| Compound | Space group | Case | Theory | Remark | Result |
|---|---|---|---|---|---|
| V$_3$O$_4$ | I4$_1$md | transition: Néel | HSE06 fit to orders, Monte Carlo | - | Néel point from a fit to magnetic orders with the HSE06 hybrid functional 411 K |
| BiCu | P2$_1$/c | - | optB86b-vdW | - | atomic volume 24 Å3/atom |
| MoTa$_2$Si$_2$N$_6$ | P6$_3$/mmc | - | r2SCAN meta-GGA | - | magnetization M 0.0 μB per atom |
| Ti$_7$Fe$_{17}$O$_{32}$ | P1 | - | r2SCAN+U | - | calculated density 4.81 g/cm³; energy relative to the most stable decomposition products 14 meV atom⁻¹ |
| ZrCr$_2$MgTe$_5$ | P$\bar{6}$m2 | - | r2SCAN+rVV10 | - | E$_{form}$ -0.5 eV atom⁻¹ |
| Fe2AlIrO6 | Pnnm | - | HSE06 hybrid DFT | - | theoretical band gap 1.7 eV |
| Sn2Ge | C2/m | (312) surface | r2SCAN meta-GGA | - | specific surface energy 0.9 J m-2 |
| TaZn$_2$Y$_2$N$_5$ | Cm | - | r2SCAN meta-GGA | - | E$_{form}$ -1.1 eV atom⁻¹ |
| Pb$_2$PdSe | R$\bar{3}$m | (10$\bar{1}$4) surface plane | r2SCAN+rVV10 | - | specific surface energy 0.5 J m-2 |
| Al$_6$CuPd$_3$Fe$_2$ | P$\bar{3}$m1 | - | r2SCAN meta-GGA | - | atomic volume 13 Å3/atom |
| Sc$_4$Ge$_4$NO$_2$F$_{27}$ | P1 | - | r2SCAN+rVV10 | - | shear modulus μ 28 GPa; tensile modulus 72 GPa |
| Ga$_6$CoO | R$\bar{3}$m | - | r2SCAN meta-GGA | - | calculated density 5.67 g/cm³; energy relative to the most stable decomposition products 226 meV atom⁻¹; crystal binding energy relative to isolated atoms 3.39 eV atom⁻¹; density of states at the Fermi energy 0.29 per eV per atom |
| CdAuCuO | P4mm | - | r2SCAN meta-GGA | - | calculated density 10.08 g/cm³; energy relative to the most stable decomposition products 251 meV atom⁻¹; crystal binding energy relative to isolated atoms 3.21 eV atom⁻¹; density of states at the Fermi energy 0.19 per eV per atom |
| GaBS$_3$ | R$\bar{3}$c | (11$\bar{2}$3) surface plane | r2SCAN meta-GGA | may be polar | specific surface energy 0.4 J m-2 |
| Fe$_4$Ge$_3$ | P$\bar{3}$m1 | - | r2SCAN meta-GGA | the magnetic order is undecided | site magnetic moment (max.) 2.58 μ_B; saturation magnetic polarisation J$_s$ 0.58 T; magnitude of the spin polarisation of the Fermi-level density of states 9 %; energetic preference for ferromagnetism over the lowest-lying alternative ordering -7 meV per magnetic atom |
| NbSn$_2$SiS$_6$ | P1 | - | r2SCAN+rVV10 | - | calculated density 3.99 g/cm³; energy relative to the most stable decomposition products 38 meV atom⁻¹; crystal binding energy relative to isolated atoms 4.48 eV atom⁻¹; density of states at the Fermi energy 0.36 per eV per atom |
| Ti$_9$N | R$\bar{3}$m | - | r2SCAN meta-GGA | - | calculated density 4.60 g/cm³; energy relative to the most stable decomposition products 81 meV atom⁻¹; crystal binding energy relative to isolated atoms 5.05 eV atom⁻¹; density of states at the Fermi energy 1.12 per eV per atom |
| Mn2Co3 | R-3m | - | r2SCAN meta-GGA | - | shear modulus μ 77 GPa; tensile modulus 197 GPa |
| Mg$_5$B$_2$ | P$\bar{6}$m2 | - | r2SCAN meta-GGA | - | atomic volume 17 Å3/atom |
| Ni2P2O7 | C2/c | - | r2SCAN+U | - | E$_{form}$ -2.1 eV atom⁻¹ |
| InI2 | Pnna | - | r2SCAN meta-GGA | - | optical dielectric constant calculated with r2SCAN 4.92 |
| YThCo2 | I41md | - | r2SCAN meta-GGA | - | shear modulus μ 31 GPa; tensile modulus 82 GPa |
| RuAlO$_3$ | C2/c | - | r2SCAN meta-GGA | - | calculated density 6.04 g/cm³; energy relative to the most stable decomposition products 104 meV atom⁻¹; crystal binding energy relative to isolated atoms 5.77 eV atom⁻¹; density of states at the Fermi energy 0.20 per eV per atom |
| Pt$_4$Pd$_4$Mn | I4/mmm | - | r2SCAN meta-GGA | - | magnetization M 0.7 μB per atom |